Computed values

| Compound | Space group | Case | Functional | Remark | Result |
|---|---|---|---|---|---|
| rhombohedral ZnInGaO₄ | R3m | iron on the indium site, ordered approximant, +1 charged defect, 4 unpaired e⁻, excl. free-carrier scattering, directional avg. | r2SCAN + T-matrix and Boltzmann transport | this method missed its lab check on dopants that give free carriers; the defect's scattering is probably a little low; leaves out scattering by the defect's spin or reorientation; the change in the bonds probably reaches beyond the atoms calculated; the real, disordered material conducts heat much less well | lattice thermal conductivity at 300 K (1e17 defects/cm³) 24.0 W/(m K); lattice thermal conductivity at 300 K (1e18 defects/cm³) 23.9 W/(m K); lattice thermal conductivity at 300 K (1e19 defects/cm³) 23.4 W/(m K); lattice thermal conductivity at 300 K (1e20 defects/cm³) 19.9 W/(m K); lattice thermal conductivity at 300 K (1e21 defects/cm³) 11.6 W/(m K) |
| ZnO | - | carbon on the oxygen site, C relaxed into a vacancy–C_i-like complex with q = +4, phonon–electron scattering omitted, directional avg. | HSE06 (partly with r2SCAN force constants) + T-matrix and Boltzmann transport | the same calculation in r2SCAN missed its lab check on dopants that give free carriers; the defect's scattering is probably a little low; from a small supercell, whose images affect the defect strongly; rough, as an atom is too loosely held to be harmonic; the force constants are rough | lattice thermal conductivity at 300 K (1e17 defects/cm³) 53.7 W/(m K); lattice thermal conductivity at 300 K (1e18 defects/cm³) 50.8 W/(m K); lattice thermal conductivity at 300 K (1e19 defects/cm³) 37.5 W/(m K); lattice thermal conductivity at 300 K (1e20 defects/cm³) 16.6 W/(m K) |
| cubic BN | - | titanium in an interstitial position, 1 × 10²⁰ neutral defects per cubic centimeter | HSE06 (partly with r2SCAN force constants) + T-matrix and Boltzmann transport | the same calculation in r2SCAN missed its lab check; from a small supercell, whose images affect the defect strongly | lattice thermal conductivity at 300 K (with only the defect's force-constant change, as if it had no mass) 370 W/(m K) |